{"compound": "BeZnTe2", "space_group": "Pmn21", "method": "HSE", "mean electron mass [m_e]": 0.38}